Simulation summary

[r2SCAN meta-GGA] Si substituting for Co at the coincidence interface of Si-terminated CoSi2(111) with N-terminated wurtzite AlN(000-1), one antisite atom per 1.10 nm², matched at 9:13 surface cells, rotated by 13.9°, AlN strained by 0.7% and 0.7% (remark: not checked against measurements; an idealized interface, with no sites tried inside the AlN; the conductor would break within itself first): E_seg^FS, antisite from bulk CoSi₂ to the CoSi₂ fracture surface (negative = binding) = -1.48 eV
[r2SCAN meta-GGA] Al_Si at the CoSi₂(111)/β-Si₃N₄(0001) coincidence interface (Si-terminated CoSi₂), one solute per 0.49 nm² of interface, lattice-matched at 4:1 surface cells with a 0° twist, mismatch strain of -1.2% and -1.2% taken up by Si₃N₄ (remark: not checked against measurements; an idealized interface, with no sites tried inside the Si3N4; the fracture surfaces are metastable): E_seg^FS, substitutional solute from bulk CoSi₂ to the CoSi₂ fracture surface (negative = bound) = -0.05 eV
[r2SCAN meta-GGA] S substituting for Co at the coincidence interface of Si-terminated CoSi2(111) with N-terminated WC-type TaN(0001), one solute per 0.86 nm² of interface, lattice-matched at 7:12 surface cells with a 10.9° twist, mismatch strain of -2.2% and -2.2% taken up by TaN (remark: not checked against measurements; an idealized interface, with no sites tried inside the TaN; a lower structure may exist; the clean interface may be only metastable; the conductor would break within itself first; the fracture surfaces are metastable): E_seg^FS, substitutional solute from bulk CoSi₂ to the CoSi₂ fracture surface (negative = bound) = -2.33 eV
[r2SCAN+rVV10] S substituting for Co at the coincidence interface of Si-terminated CoSi2(111) with two sheets of graphene, one solute atom per 1.10 nm², matched at 3:7 surface cells, rotated by 10.9°, graphene strained by 0.1% and 0.1% (remark: not checked against measurements; an idealized interface, with no sites tried inside the graphene): E_seg^FS, substitutional solute from bulk CoSi₂ to the CoSi₂ fracture surface (negative = bound) = -2.24 eV
[r2SCAN meta-GGA] S-for-Si substitution at the Ru(0001)/Si-terminated CoSi₂(111) CSL interface, interfacial solute density of one atom per 0.86 nm², 7:13 surface cells in coincidence at 5.2°, ruthenium layer strained by 2% and 2% (remark: not checked against measurements; an idealized interface, with no sites tried inside the Ru; the conductor would break within itself first): E_seg^FS, substitutional solute from bulk CoSi₂ to the CoSi₂ fracture surface (negative = bound) = -2.02 eV
[r2SCAN meta-GGA] Cl substituting for Si at the coincidence interface of Si-terminated CoSi2(111) with Ti(0001), one solute atom per 0.86 nm², matched at 7:12 surface cells, rotated by 10.9°, Ti strained by -2.2% and -2.2% (remark: not checked against measurements; an idealized interface, with no sites tried inside the Ti; the partner has distorted; the fracture surfaces are metastable; the host has moments that may be an artifact; the interface was relaxed in a higher electronic state; the conductor would break within itself first): free-surface segregation energy from a substitutional site in bulk CoSi2 (negative if bound) (solute on the Ti fracture surface) = -5.02 eV
[r2SCAN meta-GGA] As in place of Si at the coincidence phase boundary where Si-terminated CoSi₂(111) meets Si-terminated 3C-SiC(111), one solute per 1.10 nm² of interface, lattice-matched at 9:13 surface cells with a 13.9° twist, mismatch strain of 1.5% and 1.5% taken up by SiC (remark: not checked against measurements; an idealized interface, with no sites tried inside the SiC): E_seg^FS, substitutional solute from bulk CoSi₂ to the CoSi₂ fracture surface (negative = bound) = -1.51 eV